According to an optimally tuned hybrid (PBE-based, with a spin-orbit correction), Cs2NaTaS4 [P21/m] has a calculated difference between the minimum direct gap and the fundamental gap with the optimally tuned hybrid functional of 0.05 eV.